Computed values

*CHC(O)CCHO → *CHCC(CH)O + *O over Ir(100) was studied in rev-vdW-DF2 (remark: this method missed its lab check; the barrier may be too low, as DFT didn't follow the whole path), where its energy barrier for the surface reaction from the adsorbed initial state equals 1.09 eV. the reaction CH3CH2OH* → CH2CH2OH* + H* on Mo(110) precovered with 2.3 (EtCp) per nm² (1.75 nm² cell) was studied in RPBE//rev-vdW-DF2 (remark: the reactant is unbound in this method, so this means little), where its energy barrier for the surface reaction from the adsorbed initial state equals 1.38 eV. the reaction Rh(CH2CHCHCH2)(Cp)* → Rh(Cp)* + CH2CHCHCH2* on Rh(211) precovered with 1.7 (Cp) per nm² (supercell area of 1.78 nm²) was studied in r2SCAN+rVV10//rev-vdW-DF2 (remark: the same calculation in rev-vdW-DF2 missed its lab check on clean surfaces' barriers; the layer rearranges into a higher form than its reference, and a lower one may exist; the search may have missed a lower arrangement of the layer; the slab's lower magnetic state isn't used), where its energy barrier for the surface reaction from the adsorbed initial state equals 0.36 eV, its transition-state energy referenced to the vapor-phase reactant equals -2.97 eV and its coverage-induced shift of the transition-state energy from its clean-surface value, both relative to the gas phase equals 1.33 eV. Within optB88-vdW//rev-vdW-DF2, the reaction HCOOH* → HCO* + OH* on Ru(10-15) precovered with 1.2 dmpd per nm² (1.69 nm² cell, dmpd: 2,4-dimethylpentadienyl) (remark: the same calculation in rev-vdW-DF2 missed its lab check on clean surfaces' barriers) is found to have an energy barrier for the surface reaction from the adsorbed initial state of 0.39 eV and a reverse activation energy relative to the separately adsorbed products of 1.31 eV.